compound & space group & system & method & remark & IP [eV] \\
\hline
W2S3Te & P2/m & sheet, 1 layer & HISS & doubtful & 5.34 \\
MgS & P42/mnm & (101) surface, 10.5 Å film & HSE06 hybrid DFT & - & 6.96 \\
ordered Mg$_{0.5}$Zn$_{0.5}$Te(010) & Pna2$_{1}$ & 8.9-Å-thick slab & DFT-LDA & - & 5.79 \\
K$_{2}$CaBr$_{4}$ & - & (100) surface slab, thickness ≈ 12 Å, indices referred to the ordered cell & DFT (PBEsol) & - & 6.11 \\
Ti2Se3 & R-3c & (10-11) surface, 5.2 Å film & DFT-LDA & - & 4.99 \\
CuC$_{3}$NH$_{4}$I & - & neutral H vacancy defect (site 4 of 4) in a sheet, 40-atom supercell & HISS & - & 5.50 \\
ordered PbS$_{0.75}$Se$_{0.25}$(100) & Pmmn & 4.2-Å-thick slab & HSE06 hybrid DFT & - & 5.16 \\
PtSe$_{2}$ (platinum(IV) selenide) & - & freestanding sheet & DFT (PBEsol) & - & 5.69 \\
Sr2HfS4 & Pbam & (100) surface, 18.2 Å film & r2SCAN meta-GGA & - & 5.32 \\
Na2BaSiSe4 & I-42m & (100) surface, 3.7 Å film & HSE12s & - & 6.05 \\
Rb2Hg2SnI4 & I4/mmm & (101) surface, 18.8 Å film & rMS-RPBEl & - & 4.35 \\
HgPH$_{3}$ & P2$_{1}$/m & freestanding sheet, 1 monolayer & vdW-DF-cx & - & 5.97 \\